## Bi<sub>5</sub>InMg<sub>2</sub> (I4/mmm)
PET-OMat-S (machine-learned potential) results
remark: doubtful: it relaxed to a cell whose proportions differ from the given one's by over 8%
isotropic shear modulus μ (Hill approximation): 4.21 GPa
Young's modulus E in the Hill approximation: 12.23 GPa
elastic stiffness coefficient c<sub>11</sub>: 48.28 GPa
elastic stiffness coefficient c<sub>12</sub>: 45.13 GPa
elastic stiffness coefficient c<sub>13</sub>: 37.14 GPa
elastic stiffness coefficient c<sub>33</sub>: 53.45 GPa